First-principles data

## reaction Cu(hfac)(vtms)* + H* → Cu(vtms)* + Hhfac* on Al-terminated θ-CuAl2(001) precovered with 13.7 H per nm², 1.83 nm² cell, Hhfac: hexafluoroacetylacetone (enol), hfac: hexafluoroacetylacetonate, vtms: vinyltrimethylsilane, SiC5H12
harmonic transition-state theory on r²SCAN+rVV10//rev-vdW-DF2 results
remark: the same calculation in rev-vdW-DF2 missed its lab check on clean surfaces' barriers; the surface itself rearranges; the layer rearranges into a higher form than its reference, and a lower one may exist; it may split as it lands; may include a further rebuilding of the surface; may be too fast, as any rise to the separated fragments isn't counted
log10 of the forward rate constant in s⁻¹ (200 °C, per site at unit coverages): -8.2
log10 of the forward rate constant in s⁻¹ (300 °C, per site at unit coverages): -4.4
log10 of the forward rate constant in s⁻¹ (400 °C, per site at unit coverages): -1.7